DFT results

- WSTe, freestanding sheet: revPBE+SOC (remark: doubtful) ionization energy 5.56 eV
- SrBiTe$_{2}$F, freestanding sheet: LAK ionization energy 5.43 eV
- platinum disulphide, freestanding sheet, strained +4% along both in-plane axes: HSE06 ionization energy 6.87 eV
- Sn4S5Se3, sheet: HSE06@PBE (remark: doubtful) ionization energy 6.58 eV